Chevrel-phase AgMo6Se8: calculated and measured properties

Band gap
- calculated, r²SCAN+rVV10: 0.00 eV
- calculated, optB88-vdW: 0.00 eV
- calculated, HSE06 hybrid DFT: 0.00 eV
- calculated, OFR2: 0.00 eV
- calculated, r2SCAN meta-GGA: 0.00 eV
- calculated, LAK: 0.00 eV
- calculated, HSE03+SOC: 0.00 eV
- calculated, PBEsol+DMFT: 0.00 eV
- calculated, GFN1-xTB (tight binding): 0.00 eV
- calculated, DFT (PBEsol): 0.00 eV
- experiment: 0 eV (Chevrel phase, a metal, no gap)

Lattice constant a
- calculated, r2SCAN meta-GGA: 9.806 Å
- experiment: 9.65 Å (rhombohedral, hexagonal axes)

Lattice constant c
- calculated, r2SCAN meta-GGA: 11.34 Å
- experiment: 11.3 Å (rhombohedral, hexagonal axes)